First-principles data

| crystal | symmetry | case | functional | remark | result |
|---|---|---|---|---|---|
| ligand dissociation step Al(CH₃CH(CH₃)O)(C₂H₅)₂_ads → Al(C₂H₅)₂_ads + CH₃CH(CH₃)O_ads on the Al-terminated Al₃Ti(110) slab | - | - | harmonic transition-state theory on r2SCAN+rVV10//rev-vdW-DF2 | the same calculation in rev-vdW-DF2 missed its lab check on barriers; only an estimate, as no saddle converged; a reactant or product has no intact minimum | log10 of the backward rate constant in site⁻¹ s⁻¹ at 300 °C and unit coverages 8.4 |
| Si2N2O | Cmc21 | Al on Si's site next to interstitial H, charge +1, spin 1/2, about C1 symmetry, nucleus: N with 3 Si at 1.72 to 1.76 Å, 2.76 Å from the atom with the most spin | hybrid DFT (HSE06) | - | local p-channel spin population (PAW-sphere projection) 0.037 electrons |
| isolated Ru adatom on Mo(110) with 25% Co in the top layer | - | - | transition-state theory on RPBE with PBEsol's prefactor | not checked against measurements; the added element's arrangement is assumed | single-path hopping rate in the most favourable direction at 25 °C 6.9 s⁻¹; single-path hopping rate in the most favourable direction at 100 °C 1400 s⁻¹; single-path hopping rate in the most favourable direction at 250 °C 620000 s⁻¹; single-path hopping rate in the most favourable direction at 400 °C 1.8e+07 s⁻¹ |
| crystalline Nb₂Br₁₀ | - | molecular crystal, space group P-1, 1 formula unit per primitive cell | rev-vdW-DF2 | - | calculated density 4.432 g cm⁻³; frequency of the lowest optical mode at the Γ point 33 cm-1 |
| dissociative electron capture by gaseous WSCl to give WS⁻ and atomic chlorine | - | - | r2SCAN-D4//ωB97X-D3(BJ) | not checked against measurements; includes a large, rough spin-orbit shift; a ground state's spin is unsure | thermodynamic threshold energy at 0 K 3.45 eV |
| bare TiN(100) | - | MoCl5 adsorbed on a full inhibitor layer of hexanethiol (bound by HexSH → C6H13S* + ½ H2; 5.6 per nm²), 1.78 nm² cell, gas at 10 Pa | transition-state theory on r2SCAN+rVV10 | not checked against measurements; the adsorbed precursor is ionized, so this holds only at about one per cell; with estimated vibrations | log10(θ) at adsorption-desorption equilibrium for the intact molecule, 400 °C, reactions ignored -7.5 |
| gas-phase conversion of NbCl₅ to Nb(CH₃O)Cl₄ via protonolysis by CH₃OH with release of HCl | - | - | CCSD(T)//ωB97X-D3(BJ) | the same calculation in ωB97M-V missed its lab check on transition metals' reaction enthalpies | enthalpy change from reactants to products at 298 K -43.8 kJ mol⁻¹ |
| zinc blende SiC | - | C-site F, 3C polytype, charge +2, spin 1/2, about C3v symmetry, nucleus: C with 4 Si at 1.87 to 1.89 Å, 4.53 Å from the atom with the most spin, mean of 6 alike | DD-PBE0 on HSE06 geometries | probably depends on the cell's size | isotropic HFCC for ¹³C 15.2 MHz; dipolar ¹³C hyperfine coupling constant T (A∥ = a_iso + 2T) 0.16 MHz; local spin population from Voronoi analysis 0.004 electrons |
| C₆H₆(ads) on tetragonal WSi₂(112), Si termination | - | 1.66 nm² cell | rev-vdW-DF2 | not checked against measurements | ΔE_ads per adsorbate (mean, 0.6 nm^-2, negative = exothermic) -1.00 eV; ΔE_ads per adsorbate (mean, 1.2 nm^-2, negative = exothermic) -0.98 eV; ΔE_ads per adsorbate (mean, 1.8 nm^-2, negative = exothermic) -0.88 eV; ΔE_ads per adsorbate (mean, 2.4 nm^-2, negative = exothermic) -0.81 eV |
| OH-terminated amorphous HfO₂ (6.7 OH nm⁻²) | - | HfCl4 adsorbed on a full inhibitor layer of bis(dimethylamino)dimethylsilane (bound by SiMe2(NMe2)2 + H* → SiC4H12N* + C2H7N; 1.7 per nm²), 1.19 nm² cell | transition-state theory on r2SCAN+rVV10 | not checked against measurements; one patch of a glass that a learned potential made; with estimated vibrations | Arrhenius E_des for intact molecular desorption at 250 °C 2.21 eV; log10 of the frequency factor for molecular desorption in s⁻¹ at 250 °C 18.5; base-10 logarithm of the rate constant for desorption of the intact molecule in s⁻¹ at 150 °C -7.8; base-10 logarithm of the rate constant for desorption of the intact molecule in s⁻¹ at 250 °C -2.8; base-10 logarithm of the rate constant for desorption of the intact molecule in s⁻¹ at 350 °C 0.6 |
| process CrS(g) + e⁻ → Cr(g) + S⁺(g) + 2e⁻ | - | - | CCSD(T)//ωB97X-D3(BJ) | not checked against measurements | thermodynamic threshold energy at 0 K 13.41 eV |
| gas-phase dissociative ionization e⁻ + InH(OtBu) → InH⁺ + OtBu + 2 e⁻ | - | - | PBE0-D3(BJ)//ωB97X-D3(BJ) | not checked against measurements | thermodynamic threshold energy at 0 K 9.80 eV |
| a-In-Zn-O (cation ratio In:Zn = 5:1) | - | In atom (bonded to 4 O; 3.40 Å from the defect) at an O vacancy holding two H (charge 0; as two H on metals; the missing O was bonded to 4 In and 1 Zn; nearest metals Zn at 1.7 Å, In at 2.4 Å, In at 2.6 Å, In at 2.7 Å and In at 2.7 Å) | DFT (r2SCAN) | such values missed their lab check, which had only other elements; a learned potential made the glass | ¹¹⁵In nuclear quadrupole coupling constant (C_Q) 318 MHz; quadrupolar asymmetry 0.74 |
| Si(100) (2×1) reconstructed surface with every dimer atom capped by one H | - | reaction Si-H* + HfI4 → Si-I* + HfHI3, 1.18 nm² cell | r2SCAN+rVV10 | not checked against measurements | ΔE_rxn (separated reactants → adsorbed products) 0.13 eV; reaction energy between isolated reactants and isolated products 1.02 eV; desorption energy E_des of the gas-phase product 0.89 eV |
| amorphous In-Ga-Zn-O (In:Ga:Zn = 3:1:1) | - | Zn atom (neighbours O at 1.90, 1.92, 2.07 and 2.11 Å; nearest metal In at 3.08 Å; 4.74 Å from the defect) at an O vacancy holding two H (charge +1; as two H on metals; the missing O was bonded to 1 In and 3 Zn; nearest metals Zn at 2.0 Å, Zn at 2.1 Å, In at 2.2 Å, Zn at 2.8 Å and Zn at 3.3 Å) | LAK on r2SCAN geometries | a learned potential made the glass; the structure isn't a minimum in HSE06; the isotropic part lacks core polarization; this form is never the stable one in HSE06 | Fermi contact term a_iso for ⁶⁷Zn -9.3 MHz; ⁶⁷Zn hyperfine principal value (smallest in magnitude) -6.8 MHz; intermediate-magnitude principal component of the zinc-67 hyperfine interaction -8.9 MHz; principal ⁶⁷Zn hyperfine coupling constant of largest magnitude -12.2 MHz |
| amorphous Si3N4 with 4.3 NH2 and 4.3 NH per nm² | - | reaction N-H* + SnCl4 → N-SnCl3* + HCl, 1.16 nm² cell, gas at 10 Pa | transition-state theory on optB88-vdW//r2SCAN+rVV10 | r2SCAN+rVV10 missed its lab check on sticking probabilities; its edge-sharing tetrahedra may be unusually reactive; one patch of a glass that a learned potential made; the saddle may be that of another motion; the slab has a lower form | Arrhenius activation energy at 250 °C, relative to the adsorbed state 0.69 eV; log10[k(250 °C)/s⁻¹] for the adsorbed precursor state reacting 6.9; base-10 logarithm of the reverse rate coefficient in s⁻¹ at 250 °C 12.7; log10 of the reactive sticking coefficient at 250 °C 0.0 |
| AlAs | - | Al-site Sb, charge +2, no free-carrier scattering, 1e20 defects/cm³, 300 K, relaxation-time approximation | PBEsol (partly with r2SCAN force constants) + T-matrix and Boltzmann transport | the same calculation in r2SCAN missed its lab check on dopants that give free carriers; the defect's scattering is probably a little low; from a small supercell, whose images affect the defect strongly | upper cutoff frequency for 50% of the cumulative phonon thermal conductivity 1.5 THz; phonon MFP Λ at κ_cum/κ_L = 50% 210 nm |
| monoclinic P21/c ZrO₂ with 6.25% cation-site B doping and 1.56% of O sites vacant for charge compensation | - | stress-free, one quasi-random Zr30B2O63 cell | r2SCAN+rVV10 | - | calculated density 5.571 g cm⁻³; effective frequency of the polar phonons 358 cm-1 |
| uncovered Cu(111) surface | - | reaction B2H6 → H* + B2H5* (dissociative adsorption), 0.88 nm² cell | RPBE//r2SCAN+rVV10 | r2SCAN+rVV10 missed its lab check on barriers | barrier height referenced to the adsorbed state 0.58 eV; saddle-point energy relative to the separated reactants 1.07 eV; E_a,rev 0.59 eV; effective energy barrier (largest climb from any state to any later state on the path) 1.07 eV |
| extra Cu atom in ordinary-density amorphous SiO₂ built by bond switching | - | charge -1, Fermi level at mid-gap, mean over cells' lowest sites | DFT (r2SCAN) | not checked against measurements; the glass is a bond-switching model | heat of solution relative to bulk Cu 4.28 eV; solution energy relative to a free Cu atom 0.38 eV |
| In₂O₃ (amorphous) | - | In atom (bonded to 6 O; 3.40 Å from the defect) at interstitial H (charge -1; as H on metal; nearest metals In at 1.8 Å, In at 2.0 Å, In at 3.1 Å, In at 3.4 Å and In at 3.4 Å) | HSE06 on r2SCAN geometries | such values missed their lab check, which had only other elements; a learned potential made the glass; usually not the lowest form at this charge; includes a lasting rearrangement of the glass | ¹¹⁵In nuclear quadrupole coupling constant (C_Q) 79 MHz |
| amorphous Al₂O₃ with a surface OH density of 7.2 nm⁻² | - | C atom (bonded to 2 H, C and Al; C-C 1.54 Å, C-Al 2.02 Å) of intact adsorbed AlEt3, coverage 0.90 per nm² | HSE06 ΔSCF on r2SCAN+rVV10 geometries | its lab check passed, but had no case like this; one small patch, and a learned potential made the glass; the surface is metastable, as it has a lower form | C 1s core-electron binding energy (CEBE) from the adsorbate-free substrate's vacuum level on a scale anchored to one measured line 288.14 eV |
| beta-Ga₂O₃ (C2/m) containing 3.2×10²¹ scandium atoms per cubic centimeter in place of 8.33% of its gallium atoms | - | periodic array of neutral dopants, site beside 6 O, at the undoped r2SCAN lattice, no spin-orbit coupling | LAK on r2SCAN geometries | not checked against measurements | shift of the valence band maximum on doping, referenced to the host atomic cores -0.044 eV; retained spectral weight at the valence band maximum (VBM) 97 %; Sc character of the VBM 0.3 %; CBM energy of the doped crystal relative to the pristine CBM, after alignment at the host cores 0.268 eV; Bloch spectral weight of the CB edge 93 %; proportion of the CBM wavefunction residing on Sc 1.6 % |
| Mg interstitial in a-Ti₃₇Al₂₇C₃₆ | - | relaxed from the largest voids, mean over sites | DFT (r2SCAN) | not checked against measurements; a learned potential made the glass | heat of solution relative to bulk Mg 0.66 eV |